Simulation summary

[PBEsol] O3 Sb2 Zr3 in No. 63 (remark: without LO-TO splitting): highest phonon wavenumber at q = 0 (without LO–TO splitting) = 624 cm⁻¹